the reactant complex of the gas-phase reaction HfI4 + cyclo[OSiH2OSiH2] → Hf(OSiH2OSiH2I)I3, singlet; second reactant: a molecular model of a siloxane ring of two Si; surface modeled: silica | ωB97M-V//ωB97X-D3(BJ) (remark: not checked against measurements) | enthalpy at 298 K relative to the separated reactants -91.4 kJ/mol
an intermediate of the gas-phase ligand exchange Ir(CH2CHCHCH2)Cp + AlH3 → IrH(CH2CHCHCH2) + AlH2Cp, singlet, with both the old and the new bonds | ωB97M-V//ωB97X-D3(BJ) (remark: not checked against measurements) | enthalpy at 298 K relative to the separated reactants -89.4 kJ/mol
intermediate of the gas-phase silylation Rh(C2H4)2(acac) + SiH4 → Rh(C2H4)2(SiH3) + Hacac, singlet, whose only reacting bonds are the old Rh-O and the new Rh-Si; Hacac: acetylacetone (enol), acac: acetylacetonate | PBE0-D3(BJ)//ωB97X-D3(BJ) (remark: not checked against measurements) | enthalpy at 298 K relative to the separated reactants 2.4 kJ/mol
intermediate of the gas-phase ligand exchange InCp + AlH3 → InH + AlH2Cp, singlet state, after bond formation but before bond cleavage | PW6B95-D3(BJ)//ωB97X-D3(BJ) (remark: not checked against measurements) | enthalpy at 298 K relative to the separated reactants -54.7 kJ/mol
complex between the products IrCl2 and HCl of the gas-phase IrCl3 + H abstraction reaction, quartet state | PBE0-D3(BJ)//ωB97X-D3(BJ) (remark: not checked against measurements; strong spin-orbit coupling is left out) | enthalpy at 298 K relative to the separated reactants -187.5 kJ/mol
the reactant complex of the gas-phase oxidative addition RhCl(CO) + CH3OH → RhH(CH3O)Cl(CO), triplet | ωB97M-V//ωB97X-D3(BJ) (remark: not checked against measurements) | enthalpy at 298 K relative to the separated reactants -65.0 kJ/mol
reactant complex (RC) for MoOCl4 + Si(NH2)(OSiH3)3 → Mo(OSi(OSiH3)3)(NH2)Cl4 (gas phase), singlet; second reactant: a molecular model of an amino group on oxide; surface modeled: silicon oxynitride | ωB97M-V//ωB97X-D3(BJ) (remark: not checked against measurements) | enthalpy at 298 K relative to the separated reactants -58.0 kJ/mol
product-complex minimum on the gas-phase potential energy surface for the protolysis HfF4 + HCl → HfClF3 + HF, S = 0 | ωB97M-V//ωB97X-D3(BJ) (remark: not checked against measurements) | enthalpy at 298 K relative to the separated reactants -15.3 kJ/mol
pre-reactive complex in the gas-phase reaction of MoOCl4 with HOSiH2OSiH2OH to give MoO(OSiH2OSiH2OH)Cl3 and HCl, singlet; path: proton relay through the neighboring OH; second reactant: a molecular model of a pair of neighbouring silanols; surface modeled: silica | r2SCAN-D4//ωB97X-D3(BJ) (remark: not checked against measurements) | enthalpy at 298 K relative to the separated reactants -62.3 kJ/mol
post-reaction complex of the ligand exchange SiH2Cl2 + AlI3 → SiH2ClI + AlClI2 in the gas phase, S = 0 | r2SCAN-D4//ωB97X-D3(BJ) (remark: not checked against measurements) | enthalpy at 298 K relative to the separated reactants -29.7 kJ/mol
reactant complex in the gas-phase reaction of CH3CH2SH with Si(O)(OSiH3)2 to give Si(OH)(OSiH3)2(SCH2CH3), singlet; second reactant: a molecular model of a silanone, which is an Si=O; surface modeled: silica | ωB97M-V//ωB97X-D3(BJ) (remark: not checked against measurements) | enthalpy at 298 K relative to the separated reactants -83.9 kJ/mol
precursor complex in the gas-phase ligand metathesis of MoO2F2 with BH3 giving MoH(O)2F and BH2F, S = 0 | PW6B95-D3(BJ)//ωB97X-D3(BJ) (remark: not checked against measurements) | enthalpy at 298 K relative to the separated reactants -89.8 kJ/mol
intermediate of the gas-phase reaction Al(CH3CH(CH3)O)(CH3)2 + Si(OCH3)(OSiH3)3 → Al(CH3O)(CH3)2 + Si(OSiH3)3(OCH(CH3)2), singlet, with both the old and the new bonds; second reactant: a molecular model of a methoxy group; surface modeled: silica | PW6B95-D3(BJ)//ωB97X-D3(BJ) (remark: not checked against measurements) | enthalpy at 298 K relative to the separated reactants -121.6 kJ/mol
precursor complex in the gas-phase ligand metathesis of In(CH3)3 with Al(CH3)2Cl giving In(CH3)2Cl and Al(CH3)3, S = 0 | PBE0-D3(BJ)//ωB97X-D3(BJ) (remark: not checked against measurements) | enthalpy at 298 K relative to the separated reactants -67.8 kJ/mol
the reactant complex of the gas-phase ligand exchange MoO2Br2 + AlH(CH3)2 → MoH(O)2Br + Al(CH3)2Br, singlet | r2SCAN-D4//ωB97X-D3(BJ) (remark: not checked against measurements) | enthalpy at 298 K relative to the separated reactants -87.0 kJ/mol
intermediate of the gas-phase reaction SiCl(CH3)3 + Si(CH3)(OSiH3)3 → Si(CH3)4 + SiCl(OSiH3)3, singlet, whose only reacting bonds are the old Si-C and the new Si-C; second reactant: a molecular model of a methyl; surface modeled: a low-k organosilicate | r2SCAN-D4//ωB97X-D3(BJ) (remark: not checked against measurements) | enthalpy at 298 K relative to the separated reactants 179.4 kJ/mol
the reactant complex of the gas-phase ligand exchange Rh(C2H4)2(acac) + Al(CH3)3 → Rh(C2H4)2(CH3) + Al(acac)(CH3)2, singlet; acac: acetylacetonate | PBE0-D3(BJ)//ωB97X-D3(BJ) (remark: not checked against measurements) | enthalpy at 298 K relative to the separated reactants -61.0 kJ/mol
entrance complex for the ZnCl + SiH3Cl abstraction channel of the gas-phase ZnCl2 + SiH3 reaction, doublet spin state | r2SCAN-D4//ωB97X-D3(BJ) (remark: not checked against measurements) | enthalpy at 298 K relative to the separated reactants -39.5 kJ/mol
product-complex minimum on the gas-phase potential energy surface for the protolysis WOF4 + HI → WOF3I + HF, S = 0 | PBE0-D3(BJ)//ωB97X-D3(BJ) (remark: not checked against measurements) | enthalpy at 298 K relative to the separated reactants 1.3 kJ/mol
reactant complex of the gas-phase reaction Al(CH3CH(CH3)O)(CH3)2 + SiH3OH → Al(CH3CH(CH3)O)(OSiH3)(CH3) + CH4, singlet; second reactant: a molecular model of a lone silanol, in its smallest model; surface modeled: silica | PBE0-D3(BJ)//ωB97X-D3(BJ) (remark: not checked against measurements) | enthalpy at 298 K relative to the separated reactants -100.5 kJ/mol
intermediate of the gas-phase ligand exchange Cu(iPr-amd) + SiH3N(CH3)2 → Cu(N(CH3)2) + SiH3N(C(CH3)(NCH(CH3)2))(CH(CH3)2), singlet, with both the old and the new bonds; iPr-amd: N,N'-diisopropylacetamidinate | PBE0-D3(BJ)//ωB97X-D3(BJ) (remark: not checked against measurements) | enthalpy at 298 K relative to the separated reactants -107.2 kJ/mol
the product complex of the gas-phase abstraction Ni(tmeda)Cl2 + OH → Ni(CH3N(CH3)CH2CHN(CH3)CH3)Cl2 + H2O, doublet; tmeda: tetramethylethylenediamine | PW6B95-D3(BJ)//ωB97X-D3(BJ) (ωB97X-V for some structures) (remark: not checked against measurements; spin-contaminated) | enthalpy at 298 K relative to the separated reactants -180.9 kJ/mol
product-complex minimum on the gas-phase potential energy surface for the protolysis GaF3 + HCl → GaClF2 + HF, S = 0 | r2SCAN-D4//ωB97X-D3(BJ) (remark: not checked against measurements) | enthalpy at 298 K relative to the separated reactants -88.0 kJ/mol
an intermediate of the gas-phase ligand exchange Al(CH3CH(CH3)O)(CH3)2 + AlCl3 → Al(CH3)2Cl + Al(CH3CH(CH3)O)Cl2, singlet, with both the old and the new bonds | PBE0-D3(BJ)//ωB97X-D3(BJ) (remark: not checked against measurements) | enthalpy at 298 K relative to the separated reactants -227.8 kJ/mol